DFT results

Within DFT-r2SCAN, Lu3 Tl5 (space group #63) is found to have a bulk resistivity times mean free path along the axis where the product is largest of 21.9 ×10⁻¹⁶ Ω m².

Cu4 Mg1 Zn8 (space group #139) was studied in DFT-r2SCAN, where its bulk resistivity times mean free path along the axis where the product is largest equals 19.2 ×10⁻¹⁶ Ω m².

Na2 O6 Pd1 Se2 (space group #12) was studied in DFT-r2SCAN, where its V/N equals 15.8 Å3/atom.

BaSiAs2 (space group I-42d) was studied in r2SCAN+rVV10, where its avg. Bader charge (Ba) equals 1.36 e, its avg. Bader charge (Si) equals 1.16 e and its avg. Bader charge (As) equals -1.26 e.

Within DFT-r2SCAN, Pt1 Sb1 Sn1 (space group #14) is found to have a mean atoms-in-molecules (AIM) basin volume for Pt of 23.9 Å^3, a mean atoms-in-molecules (AIM) basin volume for Sn of 21.8 Å^3 and a mean atoms-in-molecules (AIM) basin volume for Sb of 24.8 Å^3.

Within DFT-HSE06, Ag1 Cs2 S4 Ta1 (space group #70) is found to have a calculated band gap of 3.50 eV.

Ga1 V8 (space group #139) was studied in DFT-r2SCAN, where its mean atoms-in-molecules (AIM) basin volume for V equals 13.1 Å^3 and its mean atoms-in-molecules (AIM) basin volume for Ga equals 17.5 Å^3.

C12H20Cl2N2OPt (space group P-1) was studied in r2SCAN+rVV10, where its energy spacing of the two uppermost valence bands equals 0.00 eV.